[HSE06 on r²SCAN geometries] amorphous In-Ga-Zn oxide (In:Ga:Zn = 3:2:1), O atom (bonded to 1 In and 3 Ga; to 3 Ga without the defect; 2.56 Å from the defect) at interstitial H (charge -1; as a hydroxyl; nearest metals Ga at 2.5 Å, Ga at 2.6 Å, Ga at 2.6 Å, In at 2.8 Å and In at 2.8 Å) (remark: such values missed their lab check; a learned potential made the glass; it may ionize in a larger cell; metals trap two of the electrons, and in HSE06 such forms are almost never as stable as charge +1; includes a lasting rearrangement of the glass): quadrupole coupling C_Q of ¹⁷O = -3.39 MHz
[r²SCAN-D4/SMD//B3LYP-D4] the aqueous cleavage of the Si-N bond of Si(OH)3-NHSi(OH)3 (a cluster model of silicon nitride) by HO2⁻ (keeping its O-O bond), 3 further explicit waters, etchant at 1 mol/L, associative path (remark: this method missed its lab check; the change with temperature is unreliable; ωB97M-V's Si-N barriers are far below those from measured etch rates): log10 of the Eyring rate per bond in s⁻¹ (80 °C, 1 mol/L of etchant) = 6.6
[harmonic transition-state theory on RPBE//rev-vdW-DF2] reaction ZrCp2Cl2* + AlCl3* → ZrCp2Cl* + AlCl4* on Al-terminated D023-ZrAl3(110) (remark: a lower minimum lies just before the saddle; only an estimate, as no saddle converged; further bonds break past the saddle): log10 of the forward rate constant in s⁻¹ (200 °C, per site at unit coverages) = 4.4, log10 of the forward rate constant in s⁻¹ (300 °C, per site at unit coverages) = 5.8, log10 of the forward rate constant in s⁻¹ (400 °C, per site at unit coverages) = 6.8
[r²SCAN+rVV10] bare Ge(100), with buckled dimers (p(2×2)), band of the skeletal bend at N bonded to two C, Ge and Hf (mixed with the Ge-N stretch of N bonded to two C, Ge and Hf; skeletal bend at Hf bonded to two Ge and three N; the 2nd highest in wavenumber of 3 such; 3 modes per cell) at the reacting site after the step Hf(NEtMe)4 → Hf(NEtMe)3* + NEtMe*, 1.3 nm² cell (remark: not checked against measurements; the product may have lower forms): infrared intensity (per cell, field normal to the surface) = 9.7 km/mol